Calculated properties

r²SCAN ΔSCF on r²SCAN+rVV10 geometries run on (2×2)-O/Ru(0001) (0.25 ML, hcp hollow), C atom (bonded to 2 H, O and C) of intact adsorbed EtOH, coverage 0.99 per nm² finished: C 1s core-electron binding energy (CEBE) from EF on a scale anchored to one measured line = 286.43 eV
r²SCAN+rVV10 run on methyl-terminated OSG (SiCOH) with Me/Si ≈ 0.67 (Si27C18O45H54 cell), reaction Si-CH3 + HCl → Si-Cl + CH4 of one molecule with one Si-CH3 bond, at one 1.85 Å bond picked for a low product, with the attacked Si bonded to 3 O and 1 C, and the leaving C to 3 H and 1 Si at angles of 111°, 111° and 111° to the bond (remark: this method missed its lab check on reaction energies; the glass is a bond-switching model) finished: ΔE_rxn (vs. free molecule + empty glass, by-product removed to the gas phase, negative = favourable) = -1.14 eV
PBE0-D3(BJ)/SMD//B3LYP-D4 run on cleavage of the Si–H bond in the SiGe cluster model Si(GeH3)2(SiH3)–H by HF in aqueous solution, 3 further explicit waters, etchant at 1 mol/L, associative path (remark: this method missed its lab check) finished: complexation free energy at 25 °C (reactant complex minus separated reactants) = 24.9 kJ/mol, ΔGIM relative to the sum of the isolated reactants (adduct intermediate, T = 25 °C) = 83.9 kJ/mol, Gibbs free energy of TS2 (Si–H bond cleavage with H transfer) relative to the separated reactants at 25 °C = 83.3 kJ/mol, relative Gibbs energy of the post-reaction complex (25 °C, separated reactants as zero) = -8.9 kJ/mol
transition-state theory on CCSD(T)//PBE0-D3(BJ) run on gas-phase reaction SiH3(NiPr2) + H2O → SiH3(OH) + HNiPr2 (remark: not checked against measurements; the barrier from the reactants' complex may be much higher) finished: base-10 logarithm of the per-molecule reaction rate in s⁻¹ at 200 °C and p(co-reactant) = 100 Pa = -7.0, base-10 logarithm of the per-molecule reaction rate in s⁻¹ at 300 °C and p(co-reactant) = 100 Pa = -5.5, base-10 logarithm of the per-molecule reaction rate in s⁻¹ at 400 °C and p(co-reactant) = 100 Pa = -4.4
r²SCAN+rVV10 run on H-covered Si(110) with one adatom bound to each topmost Si, etch step (*Si)SiF3 + H2O(g) → *SiH + SiF3(OH)(g) (H2O breaking the last Si-Si back bond; once the site has reacted with 2 HF), 1.25 nm² cell (remark: its k-points omit Γ, so the gap may be too wide; may include the relief of strain in an etched pit) finished: vacuum-referenced energy of the slab's highest occupied state after reaction and desorption of any volatile product = -5.35 eV, lowest unoccupied orbital energy ε_LUMO of the slab relative to E_vac (post-step, any volatile product removed) = -3.23 eV
ωB97M-V//r²SCAN+rVV10 run on AlN(0001), with NH2 on three in four of the top Al atoms and NH3 on the rest, reaction AcOH → C2H3O2* + H* (AcOH = acetic acid), 1.00 nm² cell (remark: r2SCAN+rVV10 missed its lab check on barriers; the polar slab has an unscreened field) finished: activation barrier relative to the adsorbed state = 0.05 eV, saddle-point energy relative to the isolated reactants = -0.52 eV
HSE06 (relaxed in HSE06) + transition-state theory with r²SCAN prefactors run on an O vacancy holding one H in amorphous InGaZnO4 of low density (5.53 g/cm³), mean over sites (remark: a learned potential made the glass; not checked against measurements) finished: order of magnitude (log10) of the per-second rate of the lowest-barrier hop from H on metal to hydroxyl at 100 °C, charge +1 = -0.9, order of magnitude (log10) of the per-second rate of the lowest-barrier hop from H on metal to hydroxyl at 250 °C, charge +1 = 3.1, order of magnitude (log10) of the per-second rate of the lowest-barrier hop from H on metal to hydroxyl at 400 °C, charge +1 = 5.4
ωB97X-D3(BJ) run on gaseous NbO(OMe)3, name: trimethoxooxoniobium finished: Hirshfeld charge on Nb = 0.98 e, Hirshfeld charge of the monatomic O ligand on the Nb center = -0.43 e, q_Hirshfeld per OCH₃ ligand = -0.18 e
harmonic transition-state theory on optB88-vdW//rev-vdW-DF2 run on the reaction MoO2* → MoO* + O* on Mo(321) precovered with 16.2 Si per nm², 1.11 nm² cell (remark: the same calculation in rev-vdW-DF2 missed its lab check on clean surfaces' barriers; the surface itself rearranges; the barrier may be far too high, as the path may not begin at the reactant's lowest pose; the saddle has no imaginary mode on a rigid slab) finished: log10(kf/s⁻¹) at 200 °C = -2.1, log10(kf/s⁻¹) at 300 °C = 0.6, log10(kf/s⁻¹) at 400 °C = 2.6
r²SCAN-D4//PBE0-D3(BJ) run on gas-phase reaction Ta(OEt)5 → TaH(OEt)4 + MeCHO (remark: not checked against measurements) finished: reaction enthalpy ΔHr at T = 298 K = 198.4 kJ/mol
optB88-vdW//rev-vdW-DF2 run on CHCHCCHCHC adsorbed on Ni(111) (remark: the same calculation in rev-vdW-DF2 missed its lab check) finished: ΔEf [CH4(g)/H2(g) reference] = 6.71 eV
optB88-vdW//r²SCAN+rVV10 run on hydroxylated monoclinic ZrO2(-111) facet bearing 4.5 bridging OH groups per square nanometer, reaction RuCpEt(CO)2 → Ru(C5H5)(CO)2* + Et* (RuCpEt(CO)2 = dicarbonyl(cyclopentadienyl)(ethyl)ruthenium), 1.33 nm² cell (remark: r2SCAN+rVV10 missed its lab check on barriers; a higher saddle may lie on the way; a lower path may exist; the saddle covers only part of the step) finished: activation barrier relative to the adsorbed state = 1.91 eV, saddle-point energy relative to the isolated reactants = 0.96 eV
rev-vdW-DF2 run on reaction Al(CH3CH(CH2)CH3)(CH2CHCH2)* → Al(CH3CH(CH2)CH3)* + CH2CHCH2* on Al/Ir-terminated IrAl(110) (remark: this method puts whole depositions too far uphill) finished: surface reaction energy ΔE, each adsorbate in its own cell = -0.52 eV
ωB97M-V/C-PCM//B3LYP-D4 run on aqueous-phase hydrolysis of the Si-Ge linkage by water in the SiH(OH)2-GeH3 cluster representing SiGe, 3 further explicit waters, in pure water, associative path (remark: this method missed its lab check; the change with temperature is unreliable; a lower path may exist; ωB97M-V's barriers for Ge and SiGe are far above those from measured etch rates) finished: log10 of the pseudo-first-order Eyring rate constant per bond in s⁻¹ at 80 °C in pure water = 0.0, log10 of the pseudo-first-order Eyring rate constant per bond in s⁻¹ at 160 °C in pure water = 0.8
binary-encounter-Bethe (BEB) theory on Hartree-Fock orbitals with an ωB97M-V threshold run on gaseous BH(OH), name: hydrido(hydroxo)boron (remark: not checked against measurements) finished: total electron-impact ionization cross section Q_ion(70 eV) = 4.07 Å², total electron-impact ionization cross section Q_ion(100 eV) = 4.01 Å², total electron-impact ionization cross section Q_ion(200 eV) = 3.25 Å², total electron-impact ionization cross section Q_ion(500 eV) = 1.95 Å², total electron-impact ionization cross section Q_ion(1000 eV) = 1.20 Å²
HSE06-D3(BJ)//r²SCAN+rVV10 run on β-phase Si3N4(0001) covered by 6.0 OH and 6.0 NH per nm², HfCl4 adsorbed on a full inhibitor layer of bis(dimethylamino)dimethylsilane (bound by SiMe2(NMe2)2 + H* → SiC4H12N* + C2H7N; 2.0 per nm²), less one molecule per cell,, 1.50 nm² cell (remark: not checked against measurements; includes a rearrangement of the surface; the slab has a lower form) finished: adsorption energy for molecular (undissociated) adsorption, negative if favourable = -1.87 eV